DFT results

The (11-20) facet of Zn3SSeTe [P3m1, no. 156] (film thickness 6.0 Å) was studied in DFT (PBEsol), where its surface energy equals 0.4 J/m2.

Within DFT (PBEsol), Pb3S2Se [P-3m1] is found to have an elastic constant C44 of 50.29 GPa, a Poisson's ratio (Hill average) of 0.266, a longitudinal speed of sound in a polycrystal of 3.550 km/s, a transverse speed of sound in a polycrystal of 2.003 km/s and an elastic Debye temperature of 222.7 K.